Compound; Symmetry; System; Method; Remark; Vacancy–solute binding energy, positive for attraction [eV]
cubic OsAl; Pm-3m; vacancy-mediated migration of Mn, occupying the Al lattice site, associated with a missing Al atom; r2SCAN; "not checked against measurements; in the lowest pair an atom of Os has filled the Al vacancy and left its own site empty"; 0.00
cubic Mo3Al; Pm-3n; vacancy-mediated migration of Zr, occupying the Mo lattice site, associated with a missing Mo atom; RPBE on r²SCAN geometries; not checked against measurements; 0.66
hexagonal niobium diboride (NbB2); P6/mmm; vacancy-mediated migration of Si, occupying the Nb lattice site, associated with a missing Nb atom; PBEsol on r²SCAN geometries; "not checked against measurements; a structure wasn't relaxed in its final electronic state"; 0.35
cubic niobium carbide (NbC); Fm-3m; vacancy-mediated migration of Ni, occupying the C lattice site, associated with a missing C atom; RPBE on r²SCAN geometries; "not checked against measurements; the ideal crystal is unstable in this method"; -0.04
ZrC; Fm-3m; Hf migration by the vacancy mechanism, on Zr's site, paired with a vacancy of Zr; optB86b-vdW on r²SCAN geometries; "not checked against measurements; a lower resting form isn't counted"; 0.02
IrSi; Pnma; Y migration by the vacancy mechanism, on Ir's site, paired with a vacancy of Ir, axes b < a < c; optB86b-vdW on r²SCAN geometries; "not checked against measurements; the host rearranges differently round the pair and the lone vacancy; in the lowest pair an atom of Si has filled the Ir vacancy and left its own site empty"; 0.68
HfN; Fm-3m; Y migration by the vacancy mechanism, on Hf's site, paired with a vacancy of Hf; RPBE on r²SCAN geometries; not checked against measurements; 0.03
hexagonal niobium nitride (NbN); P-6m2; vacancy-mediated migration of Na, occupying the Nb lattice site, associated with a missing Nb atom; r2SCAN; "not checked against measurements; a structure wasn't relaxed in its final electronic state"; 0.61